* monoclinic ordered Sn0.5Ge0.5S0.125Se0.625Te0.25 (space group Pm, #6): optB88-vdW mean atomic volume 28.6 Å3/atom
* hexagonal LuAl3 (space group P6_3/mmc, #194), Cd incorporated on the Al sublattice, substituted fraction x = 1/18: PET-OMat-S (machine-learned potential) substitutional energy 0.39 eV
* alpha-TiPt (100) surface, 9.1 Å thick film: r2SCAN meta-GGA (remark: doubtful: the cells may differ in a second way, such as a distortion that only some of them made, so their differences needn't come from the stated change) DOS within ~0.2 eV of EF 1.099 states/eV per atom
* GaP, (110) film, about 10 Å thick, with Sb for the outermost P: GGA-PBEsol workfunction 4.07 eV
* LiH2N (space group C2), neutral N vacancy, 32-atom cell: GGA-PBEsol net magnetic moment of the simulation cell (spin only) 1 μ_B, largest atomic spin magnetic moment 0.058 μ_B
* HfZr2TaS8, two-dimensional (2D) nanosheet: GGA-PBEsol (remark: doubtful) DOS within ~0.4 eV of EF 0.288 states/eV per atom
* BN (space group P-6m2), sheet, 3 layers: rev-vdW-DF2 energy of cleavage 0.38 J m⁻²
* trigonal ordered SnSe0.5S1.5 (space group P-3m1, #164), two-dimensional (2D) nanosheet, 3-layer-thick film: PBE+D3(BJ) E_vac − E_VBM 6.41 eV